Computed values

- Al3GaO6 in Cm, -4.5% biaxial strain in the (010) plane: DFT (PBEsol) energy relative to the unstrained cell 52.15 meV/atom, mean in-plane stress, positive in tension -19.59 GPa